Computed values

Formula & Space group & System & Theory & Remark & Magnetic moment per atom [μ_B/atom] \\
\hline
Ba$_{2}$Er$_{2}$O$_{5}$ & C2/m & - & mBEEF & - & 0.7 \\
rhombohedral NiO$_{3}$Pr & - & - & optB88-vdW+U+SOC & - & 0.5 \\
Ir4Fe & R-3m & - & r2SCAN-L & - & 0.6 \\
CoIrMnSi & F$\bar{4}$3m & pressure: 12 GPa & DFT-r2SCAN & - & 1.2 \\
CrO$_{6}$Sr$_{2}$Ta & I4/m & - & DFT-r2SCAN & not the ground state & 0.3 \\
Te$_{2}$V & P$\bar{6}$m2 & +2% biaxial strain parallel to (0001) & DFT-HSE06 & - & 0.3 \\
Pb2MnO3 & Immm & - & r2SCAN+rVV10 & not the ground state & 0.6 \\
CuTi & P2$_{1}$/m & lattice fixed to that of TiPt & optB86b-vdW & - & 0.1 \\